Simulation summary

Compound; System; Theory; Remark; Result
surface decomposition of SiBr3Cl* to SiBr3* + Cl* on the Si termination of NbSi2(10-12); -; harmonic transition-state theory on RPBE//rev-vdW-DF2; "the path may rise further; only an estimate, as no saddle converged; the reactant is unbound in this method, so this means little"; "log10 of the forward rate constant in s⁻¹ (200 °C) 5.7; log10 of the forward rate constant in s⁻¹ (300 °C) 6.8; log10 of the forward rate constant in s⁻¹ (400 °C) 7.6"
the reaction CH2NH* → CHNH* + H* on Si-terminated NiSi2(111); -; harmonic transition-state theory on optB88-vdW//rev-vdW-DF2; the same calculation in rev-vdW-DF2 missed its lab check on barriers; "log10 of the forward rate constant in s⁻¹ (200 °C) 4.0; log10 of the forward rate constant in s⁻¹ (300 °C) 5.6; log10 of the forward rate constant in s⁻¹ (400 °C) 6.6; log10 of the backward rate constant in s⁻¹ (300 °C, per site at unit coverages) 8.7; log10 of the reaction probability per collision from the gas (300 °C) -0.2"
reaction Ti(CH3CH(CH3)O)* → Ti(CH3C(CH3)O)* + H* on Si-terminated C54-TiSi2(111); -; harmonic transition-state theory on optB88-vdW//rev-vdW-DF2; "the same calculation in rev-vdW-DF2 missed its lab check on barriers; the barrier may be too low, as DFT didn't follow the whole path; the saddle is mainly another motion than the bond's breaking"; "log10 of the forward rate constant in s⁻¹ (200 °C) 2.2; log10 of the forward rate constant in s⁻¹ (300 °C) 4.1; log10 of the forward rate constant in s⁻¹ (400 °C) 5.4; log10 of the backward rate constant in s⁻¹ (300 °C, per site at unit coverages) 9.0"
reaction Rh(cod)(Cp)* + O* → Rh(cod)* + cyclo[CH(O)CHCHCHCH]* on Rh(111) precovered with 7.6 O per nm²; 1.57 nm² cell, cod: 1,5-cyclooctadiene; harmonic transition-state theory on rev-vdW-DF2; "this method missed its lab check on clean surfaces' barriers; the layer rearranges into a higher form than its reference, and a lower one may exist; the barrier may be too high, as the path starts above the reactants' lowest state; the search may have missed a lower arrangement of the layer; the barrier may be too low, as DFT didn't follow the whole path; the path may rise further; only an estimate, as no saddle converged; may be too fast, as any rise to the separated fragments isn't counted"; "log10 of the forward rate constant in s⁻¹ (200 °C, per site at unit coverages) -6.5; log10 of the forward rate constant in s⁻¹ (300 °C, per site at unit coverages) -3.3; log10 of the forward rate constant in s⁻¹ (400 °C, per site at unit coverages) -1.1"
surface reaction MoO(NH)(ads) → Mo(NH)(ads) + O(ads) on the Mo/N-terminated (001) plane of β-Mo2N; -; harmonic transition-state theory on r2SCAN+rVV10//rev-vdW-DF2; "the same calculation in rev-vdW-DF2 missed its lab check on barriers; the saddle has no imaginary mode on a rigid slab"; "log10 of the forward rate constant in s⁻¹ (200 °C) -10.1; log10 of the forward rate constant in s⁻¹ (300 °C) -6.0; log10 of the forward rate constant in s⁻¹ (400 °C) -3.2"
decomposition of surface-bound Al(N(CH3)2) to an adsorbed aluminum atom and adsorbed N(CH3)2 on the tungsten (110) surface; -; harmonic transition-state theory on rev-vdW-DF2; this method missed its lab check on barriers; "log10 of the forward rate constant in s⁻¹ (200 °C) 7.5; log10 of the forward rate constant in s⁻¹ (300 °C) 8.4; log10 of the forward rate constant in s⁻¹ (400 °C) 9.1; log10 of the backward rate constant in s⁻¹ (300 °C, per site at unit coverages) 7.2"
reaction Ru(CH3)Cp(CO)2* → Ru(CH2)Cp(CO)2* + H* on Ru(0001); -; harmonic transition-state theory on optB88-vdW//rev-vdW-DF2; "the same calculation in rev-vdW-DF2 missed its lab check on barriers; it probably has a faster way to split"; "log10 of the forward rate constant in s⁻¹ (200 °C) 9.5; log10 of the forward rate constant in s⁻¹ (300 °C) 10.1; log10 of the forward rate constant in s⁻¹ (400 °C) 10.4; log10 of the backward rate constant in s⁻¹ (300 °C, per site at unit coverages) 5.0; log10 of the reaction probability per collision from the gas (300 °C) 0.0"
dissociation step *Al(CH3)I → *AlI + *CH3 on the (111) facet of Al3Sc terminated by both Al and Sc; -; harmonic transition-state theory on optB88-vdW//rev-vdW-DF2; the same calculation in rev-vdW-DF2 missed its lab check on barriers; "log10 of the forward rate constant in s⁻¹ (200 °C) -0.6; log10 of the forward rate constant in s⁻¹ (300 °C) 1.6; log10 of the forward rate constant in s⁻¹ (400 °C) 3.1; log10 of the backward rate constant in s⁻¹ (300 °C, per site at unit coverages) 6.0"
the reaction cyclo[C(CH2CH3)(SiI2)CHCHCHCH]* → cyclo[C(CH2CH3)(SiI)CHCHCHCH]* + I* on Si-terminated CoSi2(111); -; harmonic transition-state theory on r2SCAN+rVV10//rev-vdW-DF2; "the same calculation in rev-vdW-DF2 missed its lab check on barriers; the saddle has no imaginary mode on a rigid slab"; "log10 of the forward rate constant in s⁻¹ (200 °C) 12.6; log10 of the forward rate constant in s⁻¹ (300 °C) 12.5; log10 of the forward rate constant in s⁻¹ (400 °C) 12.5; log10 of the backward rate constant in s⁻¹ (300 °C, per site at unit coverages) 7.5"
RuO2* → RuO* + O* step on ruthenium/silicon-terminated CsCl-type RuSi(110); -; harmonic transition-state theory on rev-vdW-DF2; "this method missed its lab check on barriers; the surface itself rearranges; the barrier may be too low, as DFT didn't follow the whole path; the barrier may be far too high, as the path may not begin at the reactant's lowest pose"; "log10 of the forward rate constant in s⁻¹ (200 °C) -1.5; log10 of the forward rate constant in s⁻¹ (300 °C) 1.1; log10 of the forward rate constant in s⁻¹ (400 °C) 2.9"
formation of HF* and Al* from AlF* and H* on Mo(110); -; harmonic transition-state theory on r2SCAN+rVV10//rev-vdW-DF2; the same calculation in rev-vdW-DF2 missed its lab check on barriers; "log10 of the forward rate constant in s⁻¹ (200 °C, per site at unit coverages) -14.8; log10 of the forward rate constant in s⁻¹ (300 °C, per site at unit coverages) -9.7; log10 of the forward rate constant in s⁻¹ (400 °C, per site at unit coverages) -6.2; log10 of the backward rate constant in s⁻¹ (300 °C, per site at unit coverages) 11.8"
bond scission of adsorbed SiH3N(CH3)2 that gives N(CH3)2* and SiH3* on Si-terminated WSi2(112) with the tetragonal crystal structure; -; harmonic transition-state theory on r2SCAN+rVV10//rev-vdW-DF2; the same calculation in rev-vdW-DF2 missed its lab check on barriers; "log10 of the forward rate constant in s⁻¹ (200 °C) 5.3; log10 of the forward rate constant in s⁻¹ (300 °C) 6.6; log10 of the forward rate constant in s⁻¹ (400 °C) 7.4; log10 of the backward rate constant in s⁻¹ (300 °C, per site at unit coverages) -1.3; log10 of the reaction probability per collision from the gas (300 °C) -0.2"
decomposition of chemisorbed or physisorbed SiCl3I to surface-bound SiCl2I and Cl on Co/Si-terminated CoSi(100); -; harmonic transition-state theory on optB88-vdW//rev-vdW-DF2; "the same calculation in rev-vdW-DF2 missed its lab check on barriers; DFT didn't follow the whole path"; "log10 of the forward rate constant in s⁻¹ (200 °C) 10.2; log10 of the forward rate constant in s⁻¹ (300 °C) 10.6; log10 of the forward rate constant in s⁻¹ (400 °C) 10.8; log10 of the backward rate constant in s⁻¹ (300 °C, per site at unit coverages) -1.6; log10 of the reaction probability per collision from the gas (300 °C) 0.0"
H2O* + Br* → HBr* + OH* on the Si-terminated (10-11) surface of hexagonal MoSi2; -; harmonic transition-state theory on optB88-vdW//rev-vdW-DF2; "the same calculation in rev-vdW-DF2 missed its lab check on barriers; the surface itself rearranges"; "log10 of the forward rate constant in s⁻¹ (200 °C, per site at unit coverages) 8.3; log10 of the forward rate constant in s⁻¹ (300 °C, per site at unit coverages) 9.0; log10 of the forward rate constant in s⁻¹ (400 °C, per site at unit coverages) 9.5"
the reaction Ir(chd)* + O* → Ir(cyclo[CH2CHCHCHCHCH])* + OH* on Ir(111); chd: 1,3-cyclohexadiene; harmonic transition-state theory on RPBE//rev-vdW-DF2; -; "log10 of the forward rate constant in s⁻¹ (200 °C, per site at unit coverages) -0.3; log10 of the forward rate constant in s⁻¹ (300 °C, per site at unit coverages) 2.0; log10 of the forward rate constant in s⁻¹ (400 °C, per site at unit coverages) 3.6; log10 of the backward rate constant in s⁻¹ (300 °C, per site at unit coverages) 4.0"
loss of one H atom from adsorbed CH3N(CH)CHCN(CH3)CH3 to the Co(0001) surface, leaving CH3N(CH)CHCN(CH2)CH3* and H*; -; harmonic transition-state theory on r2SCAN+rVV10//rev-vdW-DF2; "the same calculation in rev-vdW-DF2 missed its lab check on barriers; its magnetic state may differ from rev-vdW-DF2's"; "log10 of the forward rate constant in s⁻¹ (200 °C) 4.4; log10 of the forward rate constant in s⁻¹ (300 °C) 5.9; log10 of the forward rate constant in s⁻¹ (400 °C) 6.9; log10 of the backward rate constant in s⁻¹ (300 °C, per site at unit coverages) 3.7"
decomposition of chemisorbed or physisorbed CH3F to surface-bound CH3 and F on Al/Co-terminated CoAl(110); -; harmonic transition-state theory on optB88-vdW//rev-vdW-DF2; the same calculation in rev-vdW-DF2 missed its lab check on barriers; "log10 of the forward rate constant in s⁻¹ (200 °C) 5.9; log10 of the forward rate constant in s⁻¹ (300 °C) 7.2; log10 of the forward rate constant in s⁻¹ (400 °C) 8.2; log10 of the backward rate constant in s⁻¹ (300 °C, per site at unit coverages) -5.3; log10 of the reaction probability per collision from the gas (300 °C) -4.9"
the reaction CHC* → CH* + C* on Al-terminated Al3Ta(110); -; harmonic transition-state theory on RPBE//rev-vdW-DF2; the saddle has no imaginary mode on a rigid slab; "log10 of the forward rate constant in s⁻¹ (200 °C) -0.3; log10 of the forward rate constant in s⁻¹ (300 °C) 2.0; log10 of the forward rate constant in s⁻¹ (400 °C) 3.7; log10 of the backward rate constant in s⁻¹ (300 °C, per site at unit coverages) 9.8"
reaction Pt(MeCp)(CH3)2* → Pt(CH3)2* + (MeCp)* on Pt(111); -; harmonic transition-state theory on optB88-vdW//rev-vdW-DF2; the same calculation in rev-vdW-DF2 missed its lab check on barriers; "log10 of the forward rate constant in s⁻¹ (200 °C) 11.1; log10 of the forward rate constant in s⁻¹ (300 °C) 11.6; log10 of the forward rate constant in s⁻¹ (400 °C) 11.9; log10 of the backward rate constant in s⁻¹ (300 °C, per site at unit coverages) 7.1"
surface step Al(CH3)2Cl2* + RhCl2* → Al(CH3)Cl2* + Rh(CH3)Cl2* on the Al/Rh-terminated (110) face of RhAl; -; harmonic transition-state theory on rev-vdW-DF2; "this method missed its lab check on barriers; a lower path, on which other bonds change too, may exist"; "log10 of the forward rate constant in s⁻¹ (200 °C, per site at unit coverages) 0.6; log10 of the forward rate constant in s⁻¹ (300 °C, per site at unit coverages) 2.7; log10 of the forward rate constant in s⁻¹ (400 °C, per site at unit coverages) 4.1; log10 of the backward rate constant in s⁻¹ (300 °C, per site at unit coverages) 0.7"
loss of one N atom from adsorbed CH3N to the Ni(111) surface, leaving CH3* and N*; -; harmonic transition-state theory on optB88-vdW//rev-vdW-DF2; the same calculation in rev-vdW-DF2 missed its lab check on barriers; "log10 of the forward rate constant in s⁻¹ (200 °C) -3.7; log10 of the forward rate constant in s⁻¹ (300 °C) -0.8; log10 of the forward rate constant in s⁻¹ (400 °C) 1.3; log10 of the backward rate constant in s⁻¹ (300 °C, per site at unit coverages) 2.8"
decomposition of chemisorbed or physisorbed SiCl2F to surface-bound SiClF and Cl on Ni/Si-terminated NiSi(111); -; harmonic transition-state theory on RPBE//rev-vdW-DF2; -; "log10 of the forward rate constant in s⁻¹ (200 °C) 8.9; log10 of the forward rate constant in s⁻¹ (300 °C) 9.6; log10 of the forward rate constant in s⁻¹ (400 °C) 10.1; log10 of the backward rate constant in s⁻¹ (300 °C, per site at unit coverages) 5.4"
*Al(Me-amd)Cl → *Al(Me-amd) + *Cl on NiAl(110) (Al/Ni termination); Me-amd: N,N'-dimethylacetamidinate; harmonic transition-state theory on rev-vdW-DF2; this method missed its lab check on barriers; "log10 of the forward rate constant in s⁻¹ (200 °C) 8.3; log10 of the forward rate constant in s⁻¹ (300 °C) 9.4; log10 of the forward rate constant in s⁻¹ (400 °C) 10.3; log10 of the backward rate constant in s⁻¹ (300 °C, per site at unit coverages) 13.1"
H2* + F* → HF* + H* on the aluminum-terminated (110) surface of Al3Ti; -; harmonic transition-state theory on RPBE//rev-vdW-DF2; "the saddle has no imaginary mode on a rigid slab; DFT didn't follow the whole path"; "log10 of the forward rate constant in s⁻¹ (200 °C, per site at unit coverages) -4.8; log10 of the forward rate constant in s⁻¹ (300 °C, per site at unit coverages) -2.4; log10 of the forward rate constant in s⁻¹ (400 °C, per site at unit coverages) -0.7; log10 of the backward rate constant in s⁻¹ (300 °C, per site at unit coverages) 9.3"
HF* dissociation to F* and H* on γ-TiAl(110) with Al termination; -; harmonic transition-state theory on rev-vdW-DF2; this method missed its lab check on barriers; "log10 of the forward rate constant in s⁻¹ (200 °C) 10.6; log10 of the forward rate constant in s⁻¹ (300 °C) 10.7; log10 of the forward rate constant in s⁻¹ (400 °C) 10.8; log10 of the backward rate constant in s⁻¹ (300 °C, per site at unit coverages) -3.4; log10 of the reaction probability per collision from the gas (300 °C) -0.8"
reaction H2* + Cl* → HCl* + H* on Si-terminated TiSi(210) (axes b < c < a); -; harmonic transition-state theory on r2SCAN+rVV10//rev-vdW-DF2; the same calculation in rev-vdW-DF2 missed its lab check on barriers; "log10 of the forward rate constant in s⁻¹ (200 °C, per site at unit coverages) -1.4; log10 of the forward rate constant in s⁻¹ (300 °C, per site at unit coverages) 1.0; log10 of the forward rate constant in s⁻¹ (400 °C, per site at unit coverages) 2.7; log10 of the backward rate constant in s⁻¹ (300 °C, per site at unit coverages) 10.3"
SiHCH3* → CH3* + SiH* reaction on silicon-terminated MnP-type RhSi(011) (axes b < a < c); -; harmonic transition-state theory on RPBE//rev-vdW-DF2; -; "log10 of the forward rate constant in s⁻¹ (200 °C) 3.1; log10 of the forward rate constant in s⁻¹ (300 °C) 4.7; log10 of the forward rate constant in s⁻¹ (400 °C) 5.9; log10 of the backward rate constant in s⁻¹ (300 °C, per site at unit coverages) 3.3"
dissociation of adsorbed CH3NH into adsorbed CH3N and an adsorbed H atom on Ni-terminated δ-Ni2Si(100) (axes b < a < c); -; harmonic transition-state theory on r2SCAN+rVV10//rev-vdW-DF2; the same calculation in rev-vdW-DF2 missed its lab check on barriers; "log10 of the forward rate constant in s⁻¹ (200 °C) -1.5; log10 of the forward rate constant in s⁻¹ (300 °C) 1.1; log10 of the forward rate constant in s⁻¹ (400 °C) 2.9; log10 of the backward rate constant in s⁻¹ (300 °C, per site at unit coverages) 4.3"
elementary step CH3CHCH2* → CH3CCH2* + H* on the N-terminated (10-11) surface of ε-phase TaN; -; harmonic transition-state theory on r2SCAN+rVV10//rev-vdW-DF2; the same calculation in rev-vdW-DF2 missed its lab check on barriers; "log10 of the forward rate constant in s⁻¹ (200 °C) 4.8; log10 of the forward rate constant in s⁻¹ (300 °C) 6.3; log10 of the forward rate constant in s⁻¹ (400 °C) 7.4; log10 of the backward rate constant in s⁻¹ (300 °C, per site at unit coverages) 0.0; log10 of the reaction probability per collision from the gas (300 °C) 0.0"
surface decomposition of COOH* to CO2* + H* on the Al termination of RuAl(100); -; harmonic transition-state theory on optB88-vdW//rev-vdW-DF2; the same calculation in rev-vdW-DF2 missed its lab check on barriers; "log10 of the forward rate constant in s⁻¹ (200 °C) -0.9; log10 of the forward rate constant in s⁻¹ (300 °C) 1.4; log10 of the forward rate constant in s⁻¹ (400 °C) 3.1; log10 of the backward rate constant in s⁻¹ (300 °C, per site at unit coverages) -5.4"
decomposition of chemisorbed or physisorbed C2H5 to surface-bound C2H4 and H on Al/Ir-terminated IrAl(110); -; harmonic transition-state theory on RPBE//rev-vdW-DF2; -; "log10 of the forward rate constant in s⁻¹ (200 °C) 5.9; log10 of the forward rate constant in s⁻¹ (300 °C) 7.0; log10 of the forward rate constant in s⁻¹ (400 °C) 7.8; log10 of the backward rate constant in s⁻¹ (300 °C, per site at unit coverages) 2.0"
reaction Cu(iPr-amd)* → Cu* + iPr-amd* on Al-terminated θ-CuAl2(001); iPr-amd: N,N'-diisopropylacetamidinate; harmonic transition-state theory on r2SCAN+rVV10//rev-vdW-DF2; "the same calculation in rev-vdW-DF2 missed its lab check on barriers; the saddle has no imaginary mode on a rigid slab"; "log10 of the forward rate constant in s⁻¹ (200 °C) 4.6; log10 of the forward rate constant in s⁻¹ (300 °C) 6.0; log10 of the forward rate constant in s⁻¹ (400 °C) 7.0; log10 of the reaction probability per collision from the gas (300 °C) 0.0"